At the r²SCAN+D4 level, Bi2Ge2Te5 [P3m1] shows a volume per atom of 31.7 Å³ per atom.

According to r²SCAN+U, LiMnCrO4 [Imma] has a volume per atom of 9.8 Å³ per atom.

At the r2SCAN level, ScCrS3 [R-3] shows a volume per atom of 19.1 Å³ per atom.

According to r2SCAN, KSH [P21/m] has a volume per atom of 23.1 Å³ per atom.

According to r2SCAN, La2FeGe6 [Amm2] has a volume per atom of 21.8 Å³ per atom.

According to r²SCAN+rVV10, NaH2IO5 [P-1] has a volume per atom of 10.8 Å³ per atom.

At the HSE06+D3 level, CoMnSe2 [R3m] shows a volume per atom of 23.0 Å³ per atom.

At the r²SCAN+rVV10 level, Tl2BaTe2 [R-3m] shows a volume per atom of 38.2 Å³ per atom.

According to r²SCAN+rVV10, Cr2TcO6 [P42/mnm] has a volume per atom of 10.0 Å³ per atom.

At the HSEsol level, Na2TeBr6 [P-31m] shows a volume per atom of 30.7 Å³ per atom.

At the r2SCAN level, LuNiGe [Pnma] shows a volume per atom of 16.6 Å³ per atom.

At the r²SCAN+rVV10 level, Si4BiAs5 [P-3m1] shows a volume per atom of 24.3 Å³ per atom.

At the PBE level, CsSbCl6 [R-3] shows a volume per atom of 34.8 Å³ per atom.

According to r²SCAN+rVV10, InSiSe3 [C2/m] has a volume per atom of 25.1 Å³ per atom.

According to r²SCAN+rVV10, AuTeCl [P21/c] has a volume per atom of 26.9 Å³ per atom.

At the r2SCAN level, LiBeSi3N5 [Cm] shows a volume per atom of 9.0 Å³ per atom.